beta-Ga2O3 in C2/m, #12, Zn-for-Ga substitution (Zn(Ga)), charge +1, spin 1, on the Ga site with 4 O at a mean 1.84 Å, about Cs symmetry, nucleus: Ga with 4 O at 1.82 to 1.87 Å, 3.23 Å from the atom with the most spin by r2SCAN on HSE06 geometries (remark: the isotropic part lacks core polarization; in a test radical the isotropic part was over 25% off the all-electron value) -> ⁶⁹Ga isotropic hyperfine coupling -35.2 MHz, axial hyperfine coupling constant b of ⁶⁹Ga (with A∥ = a + 2b) 0.65 MHz
GaN, native N interstitial neighboring a native N interstitial (N(i)–N(i)), charge +1, spin 1/2, about C1 symmetry, nucleus: Ga with 4 N at 1.91 to 1.95 Å, 2.73 Å from the atom with the most spin by DD-PBE0 on HSE06 geometries (remark: the isotropic part lacks core polarization) -> ⁶⁹Ga isotropic hyperfine coupling 77.8 MHz, axial hyperfine coupling constant b of ⁶⁹Ga (with A∥ = a + 2b) 6.78 MHz